Simulation summary

orthorhombic MoSe3 (molybdenum triselenide) in Amm2, No. 38 was studied in r²SCAN+D4, where its formation energy per atom equals -0.15 eV per atom. trigonal MgZrF6 (magnesium hexafluorozirconate) in P312, No. 149 was studied in r²SCAN0, where its formation energy per atom equals -4.07 eV per atom.